{"compound": "zinc-blende BP", "space_group": "#216", "system": "-1.5% strain along [111], no Poisson relaxation", "method": "PBE+D3(BJ)", "static k value": 9.3, "measured": "unstrained BP (zincblende, F-43m): static permittivity 11 (300 K)"}
{"compound": "MgS", "space_group": "#186", "method": "GGA-PBEsol", "static k value": 6.7, "measured": "MgS (rock salt, Fm-3m): static permittivity 11"}